{"formula": "MnBiCl6", "sg": "C2", "xc": "r2SCAN+U+rVV10", "electron affinity of an isolated layer [eV]": 6.82, "monolayer total magnetic moment [μB per formula unit]": 4, "layer thickness between outermost atomic planes [angstrom]": 2.94, "stacking period per layer in the parent crystal [angstrom]": 5.74, "nearest atom-pair distance across the interlayer gap [angstrom]": 3.56}
{"formula": "Ca4FeN4", "sg": "Ibca", "case": "(001) surface, ending in N over 2 Ca, from the bulk band edges", "xc": "r²SCAN", "ionization potential [eV]": 3.95}
{"formula": "Cr2Te3", "sg": "P-31c", "case": "(10-10) surface, ending in half a plane of Cr2Te4 over Cr3Te4", "xc": "r²SCAN", "work function [eV]": 5.11}
{"formula": "B2CS", "sg": "I-42d", "case": "Al substituting for C (AlC)", "xc": "r2SCAN with HSE06 band edges", "ZPL (h⁺ capture at q = -1) [eV]": 1.39, "relaxation energy for hole capture in charge state -1 [eV]": 0.26, "average phonon energy ⟨ħω⟩ for hole trapping at a defect of charge -1 [meV]": 85, "lower-bound estimate of the Huang–Rhys parameter S for hole trapping in charge state -1": 3.1, "classical barrier for nonradiative hole capture in charge state -1 [eV]": 1.23, "vertical emission energy for radiative hole capture by the -1 state [eV]": 1.13}
{"formula": "Te2O5 (tellurium pentoxide)", "sg": "P21", "case": "interstitial H (H_i), μi fixed by the host's decomposition phases", "xc": "r2SCAN with HSE06 band edges", "formation energy for EF in the middle of the band gap [eV]": 0.31}
{"formula": "Ba6SrZr(BO3)6", "sg": "R-3", "case": "(10-11) surface, ending in BO over SrO2, from the bulk band edges", "xc": "HSE", "ionization potential [eV]": 6.98}
{"formula": "skutterudite iridium triarsenide", "case": "Si substituting for As (SiAs)", "xc": "DD-RSH-CAM", "charge-state transition level (0/−) referenced to the VBM [eV]": 0.00, "charge-state transition level (0/−) under the CBM [eV]": 0.51}
{"formula": "PdSeO3 (palladium(II) selenite)", "sg": "C2/m", "case": "F substituting for O (FO), 8j, frac. coords. 0.22 0.31 0.71", "xc": "r2SCAN+rVV10 with HSE06 band edges", "unpaired-electron count n_unp at a net charge of +1": 0.00, "unpaired-electron count n_unp at a net charge of 0": 1, "unpaired-electron count n_unp at a net charge of -1": 0.00}
{"formula": "SnB4O7", "sg": "Pmn21", "case": "C on O's site, site 4b at 0.22 0.87 0.27", "xc": "r2SCAN with HSE06 band edges", "remark": "further charges may be stable", "charge-state transition level (0/−) referenced to the VBM [eV]": 1.01, "charge-state transition level (0/−) under the CBM [eV]": 3.79, "charge-state transition level (−/2−) referenced to the VBM [eV]": 2.35, "charge-state transition level (−/2−) under the CBM [eV]": 2.44}
{"formula": "Al5Mo", "sg": "P6322", "case": "paired Al-on-Mo and Mo-on-Al antisites, charge: 0", "xc": "r²SCAN", "antisite pair formation energy (nearby sites) [eV]": 2.25}
{"formula": "IrNbS4", "sg": "Pmn21", "xc": "r2SCAN+rVV10", "distance to the convex hull [meV/atom]": 0.0, "atomisation energy per atom [eV atom⁻¹]": 5.35, "mass per unit volume [g/cc]": 5.94, "formation enthalpy with spin-orbit coupling [eV atom⁻¹]": -0.905}
{"formula": "MgSc2S4 (magnesium scandium sulfide)", "sg": "Fd-3m", "case": "Sc self-interstitial (Sc_i)", "xc": "r2SCAN with HSE06 band edges", "remark": "further charges may be stable", "emission FWHM at room temperature for hole capture in charge state +2 [eV]": 0.32}
{"formula": "beta-Si3N4", "sg": "P63/m", "case": "O on N's site next to O on N's site", "xc": "HSE", "remark": "the host may rearrange around O_N(-1)", "E_bind for (O_N–O_N)^{0} from O_N^{-} + O_N^{+} (isolated defects minus complex) [eV]": 1.24}
{"formula": "MoYN3(001)", "sg": "C2/c", "case": "top layer N, then 2 N", "xc": "r²SCAN", "specific surface energy [J/m^2]": 1.55}
{"formula": "ScSb3Te6", "sg": "R-3m", "case": "Mg substituting for Sc (MgSc), Δμ at the growth limit of lowest defect ΔHf", "xc": "r2SCAN+rVV10 with HSE06 band edges", "formation energy (charge 0, Fermi level at VBM) [eV]": 0.29, "formation energy (charge -1, Fermi level at VBM) [eV]": 0.29}
{"formula": "zircon-type hafnium orthosilicate", "case": "F-vacancy pair (FO–VHf)", "xc": "HSE", "total magnetic moment in charge state -1 [μB]": 0, "total magnetic moment in charge state -3 [μB]": 0}
{"formula": "TiVO4", "sg": "Cm", "case": "(010) surface, ending in TiVO4 over TiVO4", "xc": "r2SCAN+U", "local magnetic moment of the topmost V atoms [μB]": 0.70}
{"formula": "Rb2MoS4 (dirubidium tetrathiomolybdate)", "sg": "Pnma", "case": "(100) surface plane, top layer RbS2, then S, a half layer of Mo and Rb", "xc": "r2SCAN+rVV10", "calculated Eg(surface) [eV]": 1.31}
{"formula": "Y2CS", "sg": "R-3m", "case": "(10-11) surface, ending in half a plane of S over Y, from the bulk band edges", "xc": "r²SCAN", "ionization potential [eV]": 4.01}
{"formula": "Ni3Fe(10-11)", "sg": "P63/mmc", "case": "top layer FeNi, then 2 Ni", "xc": "r²SCAN", "local magnetic moment of the topmost Ni atoms [μB]": 0.88, "local magnetic moment of the topmost Fe atoms [μB]": 3.22}
{"formula": "TiS3", "sg": "P21/m", "case": "(10-1) surface, ending in S over 2 S", "xc": "r2SCAN+rVV10", "specific surface energy [J/m^2]": 0.32}
{"formula": "orthorhombic magnesium silicon nitride", "sg": "Pna21", "case": "interstitial H (H_i), Δμ at the growth limit of lowest defect ΔHf", "xc": "r2SCAN with HSE06 band edges", "formation energy (charge +1, Fermi level at VBM) [eV]": -0.51, "formation energy (charge 0, Fermi level at VBM) [eV]": 3.66, "formation energy (charge -1, Fermi level at VBM) [eV]": 6.20}
{"formula": "rutile stannic oxide", "sg": "P42/mnm", "case": "Nb-vacancy pair (NbSn–VO)", "xc": "HSE", "E_bind for (Nb_Sn–V_O)^{3+} from Nb_Sn^{+} + V_O^{2+} (isolated defects minus complex) [eV]": -0.56, "E_bind for (Nb_Sn–V_O)^{+} from Nb_Sn^{+} + V_O^{0} (isolated defects minus complex) [eV]": -0.23}
{"formula": "CoCs3Br5(110)", "sg": "I4/mcm", "case": "top layer Cs2Br2, then Cs, from the bulk band edges", "xc": "r2SCAN+U+rVV10", "ionization potential [eV]": 6.11}
{"formula": "beta-As2Te3", "sg": "R-3m", "case": "neutral Te vacancy, site 6c at 0 0 0.22, Te-rich", "xc": "r2SCAN+rVV10", "change in total magnetic moment [μB]": 0.0}
{"formula": "C40 chromium disilicide(10-11)", "sg": "P6222", "case": "top layer 2 Si, then Si, from the bulk band edges", "xc": "HSE", "ionization potential [eV]": 5.02}
{"formula": "RhPdAgO4(110)", "sg": "Imma", "case": "top layer Ag, then 2 O, from the bulk band edges", "xc": "HSE", "ionization potential [eV]": 5.25}
{"formula": "Ti7Zr5O24", "sg": "Pc", "case": "O-site vacancy (VO), 2a site at (0.06, 0.34, 0.33)", "xc": "HSE", "remark": "further charges may be stable", "charge-state transition level (2+/+) referenced to the VBM [eV]": 3.71, "charge-state transition level (2+/+) under the CBM [eV]": 1.12, "charge-state transition level (+/0) referenced to the VBM [eV]": 3.84, "charge-state transition level (+/0) under the CBM [eV]": 0.99}
{"formula": "SrHfO3", "sg": "Pnma", "case": "Ce on Sr's site, in the growth that favours it most", "xc": "r2SCAN with HSE06 band edges", "remark": "further charges may be stable", "formation energy for EF in the middle of the band gap [eV]": -1.58}
{"formula": "C17H17ClN2O3", "sg": "P-1", "case": "F substituting for O (FO), 2i position, fractional coordinates 0.21, 0.91, 0.35", "xc": "r2SCAN+rVV10 with HSE06 band edges", "charge-state transition level (+/0) referenced to the VBM [eV]": 1.01, "charge-state transition level (+/0) under the CBM [eV]": 2.47, "charge-state transition level (0/−) referenced to the VBM [eV]": 2.05, "charge-state transition level (0/−) under the CBM [eV]": 1.43}
{"formula": "AgBaFTe", "sg": "P4/nmm", "case": "Dy replacing Ag", "xc": "r2SCAN+rVV10 with HSE06 band edges", "non-4f unpaired-electron count for net charge +2": 0.00, "non-4f unpaired-electron count for net charge +1": 1, "non-4f unpaired-electron count for net charge 0": 0.00, "non-4f unpaired-electron count for net charge -1": 1}
{"formula": "C12H6Li2O4", "sg": "P21/c", "case": "(001) surface, ending in H over O", "xc": "r2SCAN+rVV10", "azimuthally averaged tensile surface stress [N/m]": 0.0}